crystal	space group	case	functional	remark	result
the reaction HBr* + O* → OH* + Br* on Mo(111)	-	-	harmonic transition-state theory on RPBE//rev-vdW-DF2	-	log10 of the forward rate constant in s⁻¹ at 200 °C, per site at unit coverages 12.0; log10 of the forward rate constant in s⁻¹ at 300 °C, per site at unit coverages 12.1; log10 of the forward rate constant in s⁻¹ at 400 °C, per site at unit coverages 12.1; log10 of the site-normalized backward rate constant in s⁻¹ at unit coverages, 300 °C -4.1
gas-phase dissociation SiCl2(py)⁺ → SiCl2⁺ + pyridine	-	py: pyridine	ωB97M-V//ωB97X-D3(BJ)	not checked against measurements	E_diss at 0 K 3.36 eV
Si nitride Si-N bond cleavage by OH⁻ (Si(NH2)F2-NH2 cluster, aqueous phase)	-	extra explicit waters: 3, etchant: 1 M, mechanism: associative	ωB97M-V/C-PCM//B3LYP-D4	this method missed its lab check	Gibbs free energy of association of the separated reactants into the reactant complex at 25 °C 31.3 kJ/mol; G_rel of the Si–O bond-forming, H-transfer transition state TS1 (25 °C, zero at separated reactants) 41.6 kJ/mol; ΔG of the first intermediate (adduct) vs. separated reactants at 25 °C -37.1 kJ/mol; Gibbs free energy of the second transition state (H transfer) relative to the separated reactants at 25 °C -14.6 kJ/mol; free energy of intermediate 2 (an adduct) with respect to the isolated reactants at 25 °C -26.7 kJ/mol; Gibbs free energy of TS3 (Si-N bond cleavage and H transfer) relative to the separated reactants at 25 °C -15.6 kJ/mol
chain-C6 adsorbed on Al/Ni-terminated NiAl(110)	-	chain-C6: a chain of bare carbon atoms	rev-vdW-DF2	-	shortest adsorbate-to-substrate C–Ni bond distance 1.88 Å; shortest adsorbate-to-substrate C–Al bond distance 2.24 Å; d_max(C-C) within the adsorbate 1.32 Å
breaking of the Si–N bond by aqueous HF plus H3O⁺ in a Si(OSiH3)2(OH)-NHSiH3 cluster representing silicon oxynitride	-	reactants plus 3 explicit H2O, preformed etchant complex conc. 1 M, associative mechanism	ωB97M-V/C-PCM//B3LYP-D4	this method missed its lab check; ωB97M-V's Si-N barriers are far below those from measured etch rates	activation free energy at 25 °C (largest rise from the reactants or any earlier minimum) 23.1 kJ/mol; log10 of the Eyring rate constant per bond (s⁻¹) at 25 °C and 1 M preassociated etchant 8.7
wurtzite ZnO with 16.7% Mg on the cation sublattice	-	fully relaxed, one Zn40Mg8O48 SQS, uniform switching through the layered hexagonal (P6_3/mmc) structure	HSE06 on r2SCAN+rVV10 geometries	not checked against measurements	ferroelectric switching barrier 99.6 meV per formula unit
RhSi	Pnma	neutral Si vacancy, removed Si referred to the pure element	r2SCAN+rVV10 on rescaled r2SCAN geometries	not checked against measurements	defect formation energy 3.20 eV
stack of two identically oriented MoS2 monolayers with an interlayer registry halfway between AbA BcB and AbA CaC	-	under -1% biaxial strain, stacking listed bottom to top, anions in uppercase	r2SCAN+rVV10	not checked against measurements	relative stacking energy (AbA BcB set to zero) 13.89 meV per unit cell; interlayer gap Δz between the interfacial atomic planes 3.231 Å
gas-phase negative ion formation via e⁻ + SiHFClBr → SiHFCl⁻ + Br	-	-	PBE0-D3(BJ)//ωB97X-D3(BJ)	not checked against measurements	Eth (thermochemical, 0 K) 2.07 eV
a-In–Ga–Zn–O with cation ratio In:Ga:Zn = 2:1:2	-	Zn atom (bonded to 5 O; to 4 O without the defect; 3.04 Å from the defect) at interstitial H (charge -1; as a hydroxyl; nearest metals Ga at 2.5 Å, Ga at 2.6 Å, Zn at 2.7 Å, Zn at 2.7 Å and Zn at 3.0 Å)	HSE06 on r2SCAN geometries	such values missed their lab check; a learned potential made the glass; it may ionize in a larger cell; metals trap two of the electrons, and in HSE06 such forms are almost never as stable as charge +1; includes a lasting rearrangement of the glass	⁶⁷Zn C_Q -24.4 MHz
H-saturated 4H-SiC(0001)	-	reaction SiHCl(g) + H* → SiH2Cl* (insertion in a surface bond) at a surface Si atom, 0.98 nm² surface cell	ωB97M-V//r2SCAN+rVV10 with a CCSD(T) cluster correction	not checked against measurements	E_ads of the unreacted molecule (negative = bound) -0.32 eV; reaction energy ΔE, separated reactants → product -1.91 eV
ordered GeSe0.75S0.25	P-1, no. 2	F interstitial (F_{i}), alloy with ordered site occupancies	HSE06	-	shortest F–Ge separation, defect charge +1 1.75 Å; shortest F–Ge separation, defect charge -1 2.19 Å
amorphous oxide of In and Ga in the atomic ratio 1:1	-	108 O atoms, pristine, quenched model 2	r²SCAN	such values missed their lab check; a learned potential made the glass	average absolute nuclear quadrupole coupling constant C_Q of ¹⁷O across all sites 4.03 MHz; mean oxygen-17 quadrupolar coupling magnitude C_Q for the 64 atoms with 3 metal nearest neighbours 4.98 MHz; mean oxygen-17 quadrupolar coupling magnitude C_Q for the 44 atoms with 4 metal nearest neighbours 2.65 MHz
N on O's site in amorphous In-Ga-Zn oxide (In:Ga:Zn = 3:1:1)	-	at an O site originally bonded to Zn at 1.96 Å, Zn at 2.06 Å, In at 2.08 Å, Zn at 2.14 Å	DD-PBE0	a learned potential made the glass; not checked against measurements, and a related check on crystals missed; a single hole may be bound too weakly; one site in one model	effective Hubbard correlation energy U of the defect 0.42 eV
OH-terminated amorphous HfO2 (6.7 OH nm⁻²)	-	reaction [C6H5S]* + HfCl4 → Cl* + [C6H5S]HfCl3 at a full inhibitor layer of benzenethiol (bound by PhSH + OH* → C6H5S* + H2O; 4.2 per nm²), 1.19 nm² supercell	rev-vdW-DF2//r2SCAN+rVV10	not checked against measurements; one patch of a glass that a learned potential made; other bonds change too	transition-state level, with the zero of energy at the separated reactants 0.33 eV; energy barrier with respect to the adsorbed state 0.62 eV; overall energy change of reaction from isolated reactants to isolated products 0.16 eV
TS3 structure on the aqueous-phase pathway for Si–Ge scission of Si(GeH3)2(OH)-GeH3 (a molecular model of SiGe) by the HF2⁻ anion	-	3 further explicit waters, etchant at 1 mol/L, associative path; at this point: H transfer	ωB97M-V/SMD//B3LYP-D4	-	q_IAO(central Si) 1.17 e; intrinsic atomic orbital (IAO) charge of the departing germanium -0.39 e
amorphous oxide of In and Ga in the atomic ratio 3:1	-	O atom (bonded to 1 In and 2 Ga at 1.81 to 2.19 Å), pristine, quenched model 2	LAK on r2SCAN geometries	such values missed their lab check; a learned potential made the glass	oxygen-17 quadrupolar coupling C_Q 5.12 MHz
m-zirconium oxide	-	Cr substituting for Zr (Cr_{Zr}), total magnetic moment 1 μB for q = +1 and 2 μB for q = 0	HSE06	such barriers missed their lab check, and real ones can be far lower	nonradiative electron capture barrier in the Marcus approximation, charge state +1 before capture 2.12 eV
gas-phase protolytic ligand exchange between PtCl2(CO)2 and CH3CH(CH3)OH forming Pt(CH3CH(CH3)O)Cl(CO)2 and HCl	-	-	r2SCAN-D4//ωB97X-D3(BJ)	the same calculation in ωB97M-V missed its lab check on transition metals' reaction enthalpies	ΔH_rxn at 298 K 64.9 kJ/mol
pyrrole adsorbed on amorphous SiO2 with 2.1 OSiMe3 and 2.1 OH per nm²	-	associative (non-dissociative) adsorption at 0.69 nm⁻²	r2SCAN+rVV10	distant slab atoms move, so it may depend on the cell's size; one small patch, and a learned potential made the glass; the surface is metastable, as it has a lower form	adsorbate net charge from Bader analysis 0.01 e; adsorption-induced vacuum level shift 0.24 eV
model native CuO_x surface (Cu2O(100), 5.6 bridge-bonded OH per nm²) relative to an amorphous SiO2 surface (4.1 OH per nm²)	-	initial uptake of tricarbonyl(trimethylenemethane)ruthenium after the inhibitor ethanol (100 Pa; a full layer wherever it stays), precursor pressure of 10 Pa	transition-state theory on r2SCAN+rVV10 (no better than guessing on published processes)	this method missed its lab check on sticking probabilities; first steps on ideal surfaces, not a film's selectivity; one patch of a glass that a learned potential made; the reference surface relaxed to a lower form; the slab has a lower form; this approach missed its lab check on selectivity; uptake on oxidised Cu may be too low	log₁₀(r(oxidised Cu)/r(SiO2)), T = 150 °C -38.7
α-aluminium oxide	R-3c, no. 167	C substituting for Al (C_{Al}), charge +3, spin 1, about C1 symmetry, nucleus: O with 3 Al at 1.88 to 2.00 Å, with the most spin, mean of 2 alike	r2SCAN on HSE06 geometries	-	CQ(¹⁷O) -10.1 MHz; spin density integrated over the atom's Voronoi cell 0.664 electrons
polar orthorhombic Hf0.5Zr0.5O2 (space group 29) with a cation-site Ti fraction of 3.12%	-	fully relaxed, single Zr16Hf15TiO64 SQS	r2SCAN+rVV10	-	Q_Bader(Ti), mean 2.36 e; Q_Bader(Hf), mean 2.73 e; Q_Bader(Zr), mean 2.69 e; Q_Bader(O), mean -1.35 e
hydroxylated wz-ZnO(0001) (5.6 μ-OH nm⁻²)	-	Zn atom (in C2H5Zn; bonded to C, and to 2 O of the surface) of the adsorbed product of the step O-H* + ZnEt2 → O-ZnEt* + C2H6, θ = 0.92 nm⁻²	r2SCAN ΔSCF on r2SCAN+rVV10 geometries	its lab check passed, but had no case like this; the slab has an unscreened polarization field; the slab's own field lowers the top's lines by roughly 0.2 eV against the substrate's; the product may have lower forms	ΔEB(Zn 2p3/2) relative to the substrate line 0.73 eV; ΔBE_initial(Zn 2p3/2) vs. substrate peak 0.92 eV